compound & theory & Ta height above the topmost atoms of the clean surface [angstrom] & shift of Ta from its lattice site [angstrom] & nearest-neighbor Ta–Ni distance [angstrom] & Ta Bader charge [e] & change in slab magnetic moment [Bohr magnetons] & largest shift in a host atom's position [angstrom] \\
\hline
substitutional Ta at a lattice site 2.0 Å below the ferromagnetic Ni(111) surface & rev-vdW-DF2 & -1.87 & 0.13 & 2.49 & 1.25 & -4.9 & 0.16 \\